When AsGa$_{5}$N$_{2}$P$_{2}$ (Imm2) is calculated with r²SCAN, the heat of formation is -0.4 eV/atom.
We ran optB86b-vdW on MgPt5P (P4/mmm) (remark: doubtful: it includes the strain energy of another functional's geometry) and found that its heat of formation is -0.6 eV/atom.
When aluminum orthoniobate (P2/c) is calculated with r²SCAN, the heat of formation is -3.1 eV/atom.
We ran AM05 on Ge$_{2}$MoSi$_{4}$Ti$_{2}$ (C222) (remark: doubtful: it includes the strain energy of another functional's geometry) and found that its heat of formation is -0.6 eV/atom.